First-principles data

cubic Ti3Zn3N (space group Fd-3m), Mo_Ti defect, 1 in 12 by HSE06 → substitution energy 0.83 eV
trigonal ordered Hf0.5Ti0.5SSe (space group P3m1), As_S defect (site 2 of 4), 1 in 12 by r²SCAN+D3(BJ) → substitution energy 2.84 eV
orthorhombic Ir2Si (space group Pnma), As_Si defect, 1 in 8 by PBEsol → substitution energy 2.00 eV
trigonal Mg3Y3Ir2Al (space group P31m), Ag_Ir defect, 1 in 6 by PBEsol → substitution energy 0.62 eV
tetragonal BaIrGe3 (space group I4mm), As_Ge defect (4-fold site), 1 in 15 by SG4 → substitution energy -0.22 eV
monoclinic PtTeSe4 (space group C2/m), Sb_Se defect (2-fold site), 1 in 24 by PET-OMat-S (machine-learned potential) (remark: doubtful: it includes the strain energy of another functional's geometry) → substitution energy -0.15 eV
tetragonal Nb14VSn (space group P4/mmm), Mo_Nb defect (site 3 of 5), 1 in 28 by PET-OMAD-S (machine-learned potential) → substitution energy -0.18 eV
HfNb2Mo3 (space group P4/mmm), Zr substituting for Nb, 1 in 8 by PET-OMat-S (machine-learned potential) → substitution energy 0.40 eV
triclinic Zr4Ti3N7 (space group P-1), Mo_Ti defect (site 2 of 2), 1 in 6 by LDA (remark: doubtful: it includes the strain energy of another functional's geometry) → substitution energy 2.97 eV
cubic La3CoSn (space group Pm-3m), Ir_Co defect, 1 in 8 by BLYP (remark: doubtful: it includes the strain energy of another functional's geometry) → substitution energy -1.85 eV
tetragonal VCo6Ge (space group P4/mmm), In_Ge defect, 1 in 4 by PET-OMat-S (machine-learned potential) → substitution energy 1.37 eV
trigonal Mo3S3Se2Te (space group P3m1), As_Te defect, 1 in 4 by rVV10 → substitution energy 0.16 eV
Pt4CuAl3 (space group C2/m), Ga substituting for Al (next to 4 Al and 8 Pt), 1 in 12 by PET-OMat-S (machine-learned potential) → substitution energy 1.00 eV
tetragonal La2MoO6 (space group I41/acd), Cu_Mo defect, 1 in 4 by PBEsol → substitution energy 11.33 eV
triclinic ordered Sn0.4Ge0.2Si0.4 (space group P1), P_Sn defect (site 2 of 4), 1 in 12 by r2SCAN (remark: doubtful) → substitution energy 0.37 eV
InGa3P3Sb (space group Pm), Pb substituting for In, 1 in 4 by HSE06 (remark: doubtful: it includes the strain energy of another functional's geometry) → substitution energy 1.89 eV